DFT results

| compound | case | method | remark | result |
|---|---|---|---|---|
| hydroxylated monoclinic ZrO2(-111), with 4.5 bridging OH per nm² | MoO2Cl2 adsorbed on a full inhibitor layer of acetylacetone (enol) (bound by Hacac + OH* → C5H7O2* + H2O; 3.0 per nm²), less one molecule per cell,, 1.33 nm² cell, gas at 10 Pa | transition-state theory on r²SCAN+rVV10 | not checked against measurements; the reference layer relaxed to a lower form; with estimated vibrations | log10 of the equilibrium fractional coverage by the intact molecule, ignoring reactions (400 °C) -4.6 |
| amorphous InGaZnO$_{4}$ generated with a cooling rate of 3 K/ps | Zn atom (bonded to 3 O and 1 H; to 4 O without the defect; 2.04 Å from the defect) at interstitial H (charge -1; as H on metal; nearest metals Ga at 1.6 Å, Zn at 2.0 Å, Ga at 2.7 Å, Ga at 2.8 Å and Zn at 3.0 Å) | r²SCAN | not checked against measurements; a learned potential made the glass; usually not the lowest form at this charge; without the cell's charged background, about 0.2 eV higher per unit of positive charge; with the core hole its sign may differ | initial-state Zn 1s binding-energy shift (relative to its element's mean in the defect-free film) 0.53 eV; initial-state Zn 1s binding-energy shift (relative to the same atom without the defect) 0.17 eV |
| third transition state for Si–O bond cleavage in Si(OH)$_{2}$F-OSiH$_{3}$ (SiO$_{2}$ cluster model) by HF in water | 3 further explicit waters, etchant at 1 mol/L, associative path; at this point: Si-O breaks | B3LYP-D4/C-PCM | - | Si-O distance (bond to the leaving group) 2.235 Å; magnitude of the imaginary frequency 146 cm-1 |
| unsaturated Ga bond with As_2O back-bonds near the interface of Al$_{2}$O$_{3}$ on cation-terminated In$_{0.5}$Ga$_{0.5}$As(001) | 0.5 Å into the In0.5Ga0.5As from interface 2, the lower cation-terminated (001) face of In0.5Ga0.5As against Al2O3, total charge +1, reaction: Ga-H + H on an anion → bare Ga + H2 | HSE06 + transition-state theory with a kT/h prefactor | one path at one site in one model; not checked against measurements | log10 of the zero-point-corrected forward rate per second (at 125 °C) 2.6; log10 of the zero-point-corrected forward rate per second (at 400 °C) 7.1; log10 of the zero-point-corrected reverse rate per second (at 125 °C) 8.8; log10 of the zero-point-corrected reverse rate per second (at 400 °C) 10.7 |
| cubic SrTiO$_{3}$ | Y-on-Ti substitution | r²SCAN with HSE06 band edges | a further charge may be stable; this method missed its lab check | highest stable charge 0.00 e; lowest stable charge -1 e |
| gas-phase dissociative ionization e⁻ + MoCl(PMe3) → Mo(PMe3)⁺ + Cl + 2 e⁻ | - | ωB97M-V//ωB97X-D3(BJ) | not checked against measurements | thermochemical threshold energy at 0 K 9.92 eV |
| pair of neutral S and Ni atoms in vacuum | positive sign corresponds to δ+ on Ni, lowest electronic state obtained | scalar-relativistic r²SCAN | - | dipole moment (1.1 Å apart) 0.78 D; dipole moment (1.2 Å apart) 1.33 D; dipole moment (1.3 Å apart) 1.70 D; dipole moment (1.4 Å apart) 2.02 D; dipole moment (1.5 Å apart) 2.35 D; dipole moment (1.6 Å apart) 2.69 D |
| Sc-doped wurtzite GaN with Sc on 41.7% of cation sites | cell and ions relaxed to zero stress, single Ga$_{28}$Sc$_{20}$N$_{48}$ SQS cell | HSE06 | not checked against measurements | static permittivity perpendicular to c (at fixed strain) 10.49; static permittivity along c (at fixed strain) 13.27 |
| rock-salt TiN(001) / Al-terminated θ-CuAl2(110) junction | bottom-up sequence, lattice matching 12:5 (surface cells), largest strain 2.2%, in-plane rotation of close-packed rows 16° per successive crystal | r²SCAN | an idealized interface; a lower structure may exist | interlayer spacing (between the lower TiN and the upper CuAl2) 2.08 Å; shortest N-Al distance (between the lower TiN and the upper CuAl2) 1.89 Å; shortest N-Cu distance (between the lower TiN and the upper CuAl2) 1.94 Å; shortest Ti-Al distance (between the lower TiN and the upper CuAl2) 2.79 Å; shortest Ti-Cu distance (between the lower TiN and the upper CuAl2) 2.61 Å |
| GaP | La-on-Ga substitution, charge state q = 0 | GGA-PBEsol | from a small supercell, whose images affect the defect strongly; rough, as an atom is too loosely held to be harmonic | stretching force constant between La and P (the 4 nearest P) 7.3 eV/Å² |
| m-phase Hf$_{0.5}$Zr$_{0.5}$O$_{2}$ (P21/c) with a silicon content of 3.12% of all cations | cell and ions relaxed to zero stress, single Zr$_{16}$Hf$_{15}$SiO$_{64}$ SQS cell | r²SCAN+rVV10 | not checked against measurements | shortest edge of the pseudocubic cell 5.105 Å; middle edge of the pseudocubic cell 5.169 Å; longest edge of the pseudocubic cell 5.313 Å |
| Ni(CO)$_{2}$ on Al/Ni-terminated NiAl(110) | - | r²SCAN+rVV10//rev-vdW-DF2 | the same calculation in rev-vdW-DF2 missed its lab check | formation energy (against Ni(s), CH4(g), H2O(g) and H2(g)) 3.57 eV |
| tetragonal W$_{5}$Si$_{3}$ | J ∥ [100] on (001), single crystal, Fuchs-Sondheimer-type diffuse surfaces with p = 0 | r²SCAN + a Boltzmann size-effect model | not checked against measurements; its bulk resistivity comes from a calculation that missed its lab check | thin-film resistivity at 295 K (5 nm thick) 55.7 μΩ cm; thin-film resistivity at 295 K (10 nm thick) 50.1 μΩ cm; thin-film resistivity at 295 K (20 nm thick) 47.4 μΩ cm |
| a 4-atom Ni cluster on bare AlN(10-10) | unreacted with the surface | rev-vdW-DF2 | the same calculation in r2SCAN+rVV10 missed its lab check; the flat form isn't level | energy of the heaped or upright form less the flat-lying form -0.05 eV |
| intermediate in the aqueous cleavage of the Si-O bond of Si(OH)3-OSi(OH)3 (a cluster model of SiO2) by water (helped by NH3) | 3 further explicit waters, etchant at 1 mol/L, associative path; at this point: adduct | ωB97M-V/SMD//B3LYP-D4 | - | Si-O Wiberg bond order (bond to the leaving group) 0.63; intrinsic atomic orbital charge on the central Si 1.86 e; intrinsic atomic orbital charge on the leaving O -1.03 e |
| aqueous conversion of [Ti(PO4)(OH)3(H2O)]²⁻ (octahedral, singlet, ligand bound by 2 phosphoryl O) to [Ti(PO4)(OH)3]²⁻ (trigonal bipyramidal, singlet, ligand bound by 2 phosphoryl O) | balanced by liquid water; ligand, in any protonation state: phosphate | ωB97M-V/SMD//B3LYP-D4 with 12 explicit outer waters and a learned potential's vibrations | not checked against measurements; unsure by about 10 kJ/mol | standard Gibbs energy change at 25 °C 13.0 kJ/mol |